With HSE06 hybrid DFT, we obtain for O vacancy with added N near the amorphous HfO<sub>2</sub>/amorphous In<sub>2</sub>O<sub>3</sub> interface (d<sub>int</sub> = 1.3 Å (in a-In<sub>2</sub>O<sub>3</sub>, from interface #1)) (remark: one site in one model; shallow levels aren't counted; the passivant doesn't stay bonded at the defect; the defect moves or rebonds away from this site; includes a wider rearrangement of the stack; a more oxidized form may be more stable) an energetically favored charge state with the Fermi level at the top of the valence band of amorphous In<sub>2</sub>O<sub>3</sub> of 5 e and an equilibrium charge state at E<sub>F</sub> = E<sub>C</sub> in a-In<sub>2</sub>O<sub>3</sub> of 4 e.